Computed values

cubic Laves phase TaBe2
functional: r²SCAN
formation energy: -0.22 eV/atom

Ca2Br3F (Pnma, no. 62)
functional: vdW-DF3-opt2
formation energy: -2.56 eV/atom

monoclinic NiP2 (C2/c)
functional: GGA-PBEsol
formation energy: -0.43 eV/atom
expt.: formation enthalpy -40 kcal/mol (298 K)

CuBe2AlTe4 (I-4, no. 82)
functional: r²SCAN+rVV10
formation energy: -0.42 eV/atom

Tl2Ba3I8 (C2, no. 5)
functional: r²SCAN+rVV10
formation energy: -1.64 eV/atom

BaSnTe2 (R-3m, no. 166)
functional: r²SCAN+rVV10
formation energy: -1.13 eV/atom

LaTe2 (P2_1/c, no. 14)
functional: r²SCAN
formation energy: -1.63 eV/atom

CsCuZrSe3 (Cmcm)
functional: r²SCAN
formation energy: -1.34 eV/atom

fluorite PaO2
functional: r²SCAN
formation energy: -3.83 eV/atom

LiRuRhGe (F-43m)
functional: r²SCAN
formation energy: -0.38 eV/atom

Li2ZnSe2 (P3m1, no. 156)
functional: r²SCAN+rVV10
formation energy: -1.15 eV/atom

CaMg2Hg (Cmcm, no. 63)
functional: r²SCAN
formation energy: -0.33 eV/atom